Within PBEsol, MgCu2 (space group P6/mmm) is found to have a phonon-limited resistivity at 300 K of 5.6 μΩ cm. In the lab, MgCu2 (Fd-3m) shows a resistivity of 5.24 μΩ cm (298 K). AlB2-type MgB2 ((11-20) plane strained biaxially by -2.4%) was studied in PBEsol (remark: doubtful), where its phonon-limited resistivity at 300 K equals 4.8 μΩ cm. Experiment gives unstrained MgB2 (AlB2 type, P6/mmm) a resistivity of 10 μΩ cm (300 K, clean sample). TaTiC2 (space group No. 123) was studied in PBEsol, where its phonon-limited resistivity at 300 K equals 13.6 μΩ cm. Within PBEsol, MoNbTaC2 (space group No. 160) (at the lattice parameters of TaVMoC2) is found to have a phonon-limited resistivity at 300 K of 15.9 μΩ cm.